DFT results

| Compound | Space group | System | Functional | Remark | Substitution energy [eV] |
|---|---|---|---|---|---|
| TaNb5Mo6 | C2/m | Ti substituting for Nb (site 3 of 3), 1 in 10 | vdW-DF-C09 | doubtful: it includes the strain energy of another functional's geometry | 0.1 |
| monoclinic Bi2In2Ba2P | C2/m, no. 12 | Sb replacing Bi, sublattice concentration 1/8 | BEEF-vdW | doubtful: it includes the strain energy of another functional's geometry | -0.1 |
| rhombohedral Pt2Te3 | R-3m, no. 166 | Sb replacing Pt (next to 3 Pt and 3 Te), sublattice concentration 1/16 | HSE06+D3(BJ) | - | 1.5 |
| Hf2NiAsP | P63/mmc | Pt substituting for Ni, 1 in 6 | TM | doubtful: it includes the strain energy of another functional's geometry | 0.6 |
| tetragonal MgCaGe | P4/nmm, no. 129 | Sb replacing Ge, sublattice concentration 1/8 | TM | doubtful: it includes the strain energy of another functional's geometry | -0.2 |
| beta-TaNO | - | Cu replacing Ta, sublattice concentration 1/8 | r2SCAN+rVV10 | - | 10.2 |
| tetragonal GaPt6Cr | P4/mmm, no. 123 | Sn replacing Ga, sublattice concentration 1/4 | r2SCAN-L | doubtful: it includes the strain energy of another functional's geometry | 0.4 |
| HfSe3 | - | I substituting for Se (3-fold site) in a sheet, 1 in 48 | DFT (LDA) | doubtful: it includes the strain energy of another functional's geometry | -0.6 |
| hexagonal Rh3W | P6_3/mmc, no. 194 | Mg replacing W, sublattice concentration 1/6 | r2SCAN+SOC | - | -0.3 |
| triclinic GaPO2S2 | P1, no. 1 | As replacing P, sublattice concentration 1/6 | DFT (r2SCAN) | - | 2.4 |
| monoclinic Hg4Cd3Te7 | Cm, no. 8 | Ag replacing Hg (site 2 of 4), sublattice concentration 1/8 | r2SCAN+D4 | - | 0.6 |
| β-zinc diphosphide | - | Br replacing Zn (site 1 of 2), sublattice concentration 1/16 | DFT (PBEsol) | - | 2.7 |
| cubic silver tetracyanoborate | P-43m, no. 215 | Au replacing Ag, sublattice concentration 1/4 | DFT (r2SCAN) | - | 1.0 |
| monoclinic In8Te3Se3S2 | Pm, no. 6 | Zn replacing In (site 7 of 8), sublattice concentration 1/16 | rVV10 | - | 0.3 |
| orthorhombic CoRu5MoW | Amm2, no. 38 | Ga replacing Co, sublattice concentration 1/4 | BEEF-vdW | doubtful: it includes the strain energy of another functional's geometry | -0.4 |
| orthorhombic LaMgNO | Pca2_1, no. 29 | Ga replacing Mg, sublattice concentration 1/8 | hybrid DFT (HSE06) | - | 2.1 |